Computed values

formula	space group	system	functional	result
α-quartz SiO2	P3221	S on O's site next to interstitial F, charge 0, spin 1/2, about C1 symmetry, nucleus: S with 1 Si at 2.09 Å, part of the defect and with the most spin	r2SCAN on HSE06 geometries	quadrupole coupling eQVzz/h of ³³S -38.1 MHz; net spin on the atom (in its Voronoi cell) 0.811 electrons
dissociation of adsorbed H$_2$ into 2 adsorbed H on Ru(10$\bar{1}$5) precovered with 1.8 2,4-dimethylpentadienyl per nm²	-	1.69 nm² cell, dmpd: 2,4-dimethylpentadienyl	RPBE//rev-vdW-DF2	reverse activation barrier from the separately adsorbed products 0.85 eV